{"formula": "Ta6AlSiC4", "sg": "No. 187", "case": "germanium on the silicon site, 1 of 4 replaced", "xc": "DFT (PBE)", "substitution energy [eV]": 0.2}
{"formula": "rock-salt LiCl", "sg": "Fm-3m", "case": "Mg substituting for Li, 1 in 27", "xc": "DFT (PBEsol)", "substitution energy [eV]": 3.1}
{"formula": "Al4P3As", "sg": "R3m", "case": "Se substituting for As, 1 in 4", "xc": "WC", "remark": "doubtful: it includes the strain energy of another functional's geometry", "substitution energy [eV]": 0.1}
{"formula": "ordered Sn0.5Si0.5O2", "sg": "No. 65", "case": "indium on the silicon site, 1 of 4 replaced", "xc": "vdW-DF-cx", "remark": "doubtful: it includes the strain energy of another functional's geometry", "substitution energy [eV]": 4.5}
{"formula": "ordered W0.25Mo0.75S2", "sg": "No. 25", "case": "nitrogen on the sulfur site (site 1 of 4), 1 of 16 replaced", "xc": "MACE-MPA-0+D3(BJ) (machine-learned potential)", "substitution energy [eV]": 2.4}
{"formula": "Ge7Si5", "sg": "No. 146", "case": "phosphorus on the silicon site (site 1 of 5), 1 of 10 replaced", "xc": "DFT (PBEsol)", "substitution energy [eV]": 0.3}
{"formula": "CsI", "sg": "Fm-3m", "case": "Se substituting for I, 1 in 16", "xc": "DFT (PBEsol)", "substitution energy [eV]": 2.8}
{"formula": "W3MoS2Se6", "sg": "No. 156", "case": "iodine on the sulfur site (next to 3 Mo), 1 of 6 replaced", "xc": "PBE+D3(BJ)", "substitution energy [eV]": 1.7}
{"formula": "ordered AlP0.5As0.5", "sg": "No. 156", "case": "selenium on the phosphorus site, +1.2% (0001) epitaxial strain, dopant fraction 1/9", "xc": "PET-OMat-S (machine-learned potential)", "substitution energy [eV]": 0.1}
{"formula": "zinc gallate spinel", "case": "copper on the zinc site, 1 of 4 replaced", "xc": "DFT (PBE)", "remark": "doubtful: it includes the strain energy of another functional's geometry", "substitution energy [eV]": 2.6}
{"formula": "Zr2W2C3", "sg": "No. 160", "case": "vanadium on the tungsten site (site 1 of 2), 1 of 8 replaced", "xc": "DFT (PBEsol)", "substitution energy [eV]": -0.5}
{"formula": "ordered AlAs0.5Sb0.5", "sg": "No. 160", "case": "silicon on the aluminum site (next to 3 As and 1 Sb), 1 of 14 replaced", "xc": "PET-MAD-S 1.6 (machine-learned potential)", "substitution energy [eV]": 1.5}
{"formula": "ordered Hf0.25Zr0.75O2", "sg": "No. 25", "case": "niobium on the zirconium site (site 2 of 2), 1 of 12 replaced", "xc": "DFT (PBE)", "substitution energy [eV]": 3.3}
{"formula": "rhombohedral tricalcium silicate", "sg": "No. 160", "case": "nitrogen on the oxygen site (site 6 of 9), 1 of 15 replaced", "xc": "DFT (PBEsol)", "substitution energy [eV]": 5.5}
{"formula": "ordered Ge1.5Si1.5C", "sg": "No. 156", "case": "aluminum on the germanium site (next to 1 Ge and 3 Si), 1 of 12 replaced", "xc": "vdW-DF-cx", "remark": "doubtful: it includes the strain energy of another functional's geometry", "substitution energy [eV]": 0.4}
{"formula": "Cd2SeSO8", "sg": "No. 6", "case": "bismuth on the cadmium site (site 2 of 2), 1 of 4 replaced", "xc": "DFT (PBEsol)", "remark": "doubtful: it includes the strain energy of another functional's geometry", "substitution energy [eV]": 1.4}